First-principles data

| Compound | Space group | Method | Highest zone-center phonon frequency of the computed cell [cm-1] |
|---|---|---|---|
| Cs<sub>4</sub>Li<sub>2</sub>InGaCl<sub>12</sub> | I4/mmm, tetragonal | PET-OMat-S (machine-learned potential) | 365.4 |